compound & symmetry & theory & remark & highest phonon wavenumber at q = 0 (without LO–TO splitting) [cm^-1] \\
\hline
tetragonal HfCu2Si2 & I4/mmm & GGA-PBEsol & without LO-TO splitting & 542 \\
monoclinic Cu2Sb2S5 & C2/m & rVV10 & without LO-TO splitting & 306 \\
tetragonal VIr8 & I4/mmm & MACE-MPA-0 (machine-learned potential) & without LO-TO splitting & 211 \\
tetragonal ScPd7As2 & I4/mmm & GGA-PBEsol & without LO-TO splitting & 239 \\
HfPd2Cu & P4/mmm & GGA-PBEsol & without LO-TO splitting & 220 \\
monoclinic Sn3Ge4 & C2/m & GGA-PBEsol & without LO-TO splitting & 255 \\
monoclinic Pb3SSe2 & P21/m & PET-OMAD-S (machine-learned potential) & without LO-TO splitting & 176 \\
orthorhombic Cr2CoC & Pnma & MACE-MPA-0 (machine-learned potential) & without LO-TO splitting & 517 \\